r2SCAN+rVV10 run on CoCrTe2 (P21/c) finished: E_form = -0.18 eV/atom
r2SCAN run on Zr₄AuC₂As (P6̄m2) finished: E_form = -0.95 eV/atom